Computed values

Formula & Space group & Method & Remark & Result \\
\hline
BaC$_{4}$O$_{4}$ & I4/mcm & DFT-HSE06 & without LO-TO splitting & highest zone-center phonon 1871 cm⁻¹ \\
Li$_{2}$GeTe$_{2}$ & Pmn2$_{1}$ & r2SCAN+rVV10 & - & magnetic moment 0.00 μB per atom \\
Li$_{5}$CuN$_{2}$ & Pmmm & DFT-r2SCAN & - & quadrupole resonance frequency of ⁷Li 0.364 MHz; quadrupole coupling of ⁷Li 0.728 MHz \\
ReRh$_{2}$ & Cmcm & DFT-r2SCAN & - & volume 13.9 Å³ per atom \\
RbAgCrO4 & P3m1 & DFT-HSE06 & - & theoretical least direct gap 3.34 eV \\
AgIn$_{3}$As$_{2}$Se$_{2}$ & P$\bar{4}$m2 & r2SCAN with spin-orbit coupling & - & band gap by r2SCAN with spin-orbit coupling 0.00 eV; topological band gap by r2SCAN 0.00 eV \\
Tl$_{3}$InCl$_{4}$ & Pmmn & DFT-HSE06 & - & theoretical least direct gap 2.57 eV \\
RhH & P4$_{2}$/mmc & DFT-PBEsol & - & formation energy 0.07 eV per atom \\